- OH-terminated amorphous SiO2 (4.1 OH nm⁻²), reaction O-H* + SiH(NMe2)3 → O-Si(NMe2)3* + H2 (first ligand exchange), 1.45 nm² supercell: HSE06-D3(BJ)//r2SCAN+rVV10 with a ωB97M-V cluster correction (remark: r2SCAN+rVV10 missed its lab check on barriers; includes a rearrangement after desorption; one patch of a glass that a learned potential made) overall barrier Eb (biggest climb from any state to a downstream state, up to and including desorption) 1.86 eV
- H-terminated Si(111) with one H per top-layer Si atom, etch step (*Si)SiH(OH)2 + H(g) → *Si• + SiH2(OH)2(g) (H• breaking the last Si-Si back bond), 1.15 nm² surface cell: HSE06-D3(BJ)//r2SCAN+rVV10 with a ωB97M-V cluster correction (remark: r2SCAN+rVV10 missed its lab check on barriers; no saddle was found; semilocal DFT tends to lower or remove radicals' barriers) largest cumulative energy rise from any state to a later one on the reaction and desorption pathway 0.34 eV
- amorphous HfO2 with 6.7 F per nm², ligand transfer F* + Ga(NMe2)3 → NMe2* + GaF(NMe2)2, which hands NMe2 to a top Hf atom (originally bonded to 5 F and 1 O), 1.19 nm² cell: RPBE//r2SCAN+rVV10 (remark: r2SCAN+rVV10 missed its lab check on barriers; a higher saddle may lie on the way; a lower path may exist; one patch of a glass that a learned potential made; the product has a lower form; the surface is metastable, as it has a lower form) largest cumulative energy rise from any state to a later one on the reaction and desorption pathway 1.45 eV
- fluorinated α-phase Al2O3(0001) with 15.3 F per square nanometre, ligand transfer F* + NbCl5 → Cl* + NbFCl4, which hands Cl to a top Al atom (originally bonded to 3 O and 3 F), 1.37 nm² surface cell: r2SCAN+rVV10 (remark: this method missed its lab check on barriers; a surface atom is also pulled from its site; the product has a lower form; the products lie above the transition state; the saddle covers only part of the step) largest cumulative energy rise from any state to a later one on the reaction and desorption pathway 2.99 eV
- inward diffusion of C at the Rh(100) surface, 1.7 C atoms/nm², from its most stable site on the surface to that up to 2.15 Å deep: RPBE on rescaled rev-vdW-DF2 geometries energy barrier for the entire pathway, neglecting zero-point vibrational energy 1.82 eV
- W(110) with a terrace Cl coverage of 5.3 nm⁻², etch step *WOCl + *Cl → WOCl2(g) (the W is an adatom, and takes Cl from the terrace), 1.13 nm² surface cell: RPBE//r2SCAN+rVV10 (remark: not checked against measurements; the open-shell product is less sure) largest cumulative energy rise from any state to a later one on the reaction and desorption pathway 3.42 eV
- Ir(111) clean surface, reaction F* + BF2* → BF3 (ligand's removal by a reducing agent's fragment; following BF3 → BF2* + F*; the grafted B is bonded to one Ir of the surface), 1.02 nm² surface cell: rev-vdW-DF2//r2SCAN+rVV10 (remark: not checked against measurements; no saddle was found) max(Ej − Ei) over all states i and later states j of the reaction path, including the desorbed state 0.18 eV
- Ru(0001) with a terrace F coverage of 1.0 nm⁻², etch step *RuOF2 + *F → RuOF3(g) (the Ru is an adatom, and takes F from the terrace), 1.01 nm² surface cell: r2SCAN+rVV10 (remark: not checked against measurements; the open-shell product is less sure) largest cumulative energy rise from any state to a later one on the reaction and desorption pathway 5.23 eV
- Mo(110) with 3.6 Cl per nm² on its terrace, etch step *MoOCl2 + *Cl → MoOCl3(g) (the Mo is an adatom, and takes Cl from the terrace), 1.12 nm² cell: r2SCAN+rVV10 (remark: not checked against measurements; a higher saddle may lie on the way; the open-shell product is less sure; the saddle may be that of another motion) largest cumulative energy rise from any state to a later one on the reaction and desorption pathway 6.13 eV